First-principles data

Cd3Zn5Br16 (C2), (001) surface by r2SCAN+rVV10 => surface energy 0.25 J/m2
CsGaHf2O6 (Immm), (010) surface by DFT (r2SCAN) (remark: may be polar) => surface energy 1.26 J/m2
TiPtSi(110) surface (F-43m, cubic) by r2SCAN+rVV10 => surface energy 2.52 J/m2
lead metatantalate(13-41) surface (R-3m, rhombohedral) by DFT (r2SCAN) (remark: perhaps lowered by a distortion) => surface energy 0.98 J/m2
K6Ta3Nb3O12(BO3)4 (Pm), (001) surface by DFT (r2SCAN) => surface energy 0.80 J/m2
ScZr2N3(001) surface (P4/nmm, tetragonal) by DFT (r2SCAN) => surface energy 1.49 J/m2
Tl3VSe4(110) surface (I-43m, cubic) by DFT (r2SCAN) (remark: may be polar) => surface energy 0.44 J/m2
V2Mo6MnFe (R3m), (01-15) surface by DFT (r2SCAN) => surface energy 2.93 J/m2
BaZn3GeN4 (Cm), (111) surface by DFT (r2SCAN) => surface energy 1.04 J/m2
BeCd2ZnAs8(1-10) surface (P-1, triclinic) by r2SCAN+rVV10 => surface energy 0.54 J/m2
ordered In0.2Al0.8Sb(132) surface (I-4, tetragonal) by r2SCAN+rVV10 => surface energy 0.72 J/m2
CaW4C4(121) surface (I4/m, tetragonal) by DFT (PBEsol) => surface energy 2.21 J/m2
Bi4WO8Te (Ima2), (100) surface by DFT (r2SCAN) (remark: may be polar) => surface energy 1.14 J/m2
TaW2B(041) surface (Cmcm, orthorhombic) by DFT (PBEsol) => surface energy 4.03 J/m2
RuMo2Se4(101) surface (P-1, triclinic) by r2SCAN+rVV10 => surface energy 0.59 J/m2
CsTl3Sn4S6 (R3), (12-32) surface by r2SCAN+rVV10 => surface energy 0.26 J/m2